monoclinic ordered Ge₀.₅Si₀.₅ (C2/m, monoclinic) was studied in r²SCAN, where its root mean square displacement (RMSD) of Ge along the crystallographic a axis at 298 K equals 0.083 Å, its u_rms(Ge) along b at 298 K equals 0.083 Å, its u_rms,∥c(Ge, 298 K) equals 0.081 Å, its root mean square displacement (RMSD) of Si along the crystallographic a axis at 298 K equals 0.084 Å, its u_rms(Si) along b at 298 K equals 0.084 Å and its u_rms,∥c(Si, 298 K) equals 0.079 Å.
triclinic SnZnP₂O₇ (P1̄, triclinic) was studied in r²SCAN, where its 1D u_rms(Zn) at 0 K equals 0.049 Å, its 1D u_rms(Sn) at 0 K equals 0.043 Å, its 1D u_rms(P) at 0 K equals 0.044 Å and its 1D u_rms(O) at 0 K equals 0.063 Å.